DFT results

Compound, Space group, Case, Method, ²⁷Al C_Q [MHz], Asymmetry parameter η, ∫(ρ↑ − ρ↓) dV over the atom's Voronoi cell [electrons], Local s-channel spin population (PAW-sphere projection) [electrons], Site-projected net spin of p character (PAW sphere) [electrons], Atomic d spin population ρ_d (PAW sphere) [electrons]
wurtzite AlN, P63mc, "Pt on Al's site, charge +2, spin 1/2, about Cs symmetry, nucleus: Al with 4 N at 1.86 to 1.95 Å, 3.23 Å from the atom with the most spin, mean of 2 alike", DFT-HSE06, 7.08, 0.31, 0.007, 0.002, 0.003, 0.002